Simulation summary

With r²SCAN, we obtain for LiCaPd2H6 (Fm-3m) a logarithmic average phonon frequency ω_log in r2SCAN of 57.2 meV, a clean-limit London penetration depth (r2SCAN) of 39 nm, a ξ0 (clean limit, r2SCAN) of 784 nm, a relative width of the superconducting gap distribution on the Fermi surface (r2SCAN functional) of 33 %, a λep⟨(ħω)²⟩ with the r²SCAN functional of 3906 meV² and a superconducting thermodynamic critical field Bc at T = 0 K of 9 mT.
With r²SCAN, we obtain for Ra3Au2 (P4/mbm) a logarithmic average phonon frequency ω_log in r2SCAN of 4.7 meV and a λ⟨ω²⟩ of 6 meV².
Calculations on BaAlSi (P-6m2) with r²SCAN yield a logarithmic average phonon frequency ω_log in r2SCAN of 12.7 meV, a clean-limit London penetration depth (r2SCAN) of 77 nm, a ξ0 (clean limit, r2SCAN) of 95 nm, a relative width of the superconducting gap distribution on the Fermi surface (r2SCAN functional) of 30 % and a λep⟨(ħω)²⟩ with the r²SCAN functional of 197 meV².
Calculations on Y2C2HCl (Cm) with r²SCAN yield a logarithmic average phonon frequency ω_log in r2SCAN of 27.2 meV, a clean-limit London penetration depth (r2SCAN) of 66 nm, a ξ0 (clean limit, r2SCAN) of 47 nm, a relative width of the superconducting gap distribution on the Fermi surface (r2SCAN functional) of 35 % and a λep⟨(ħω)²⟩ with the r²SCAN functional of 1763 meV².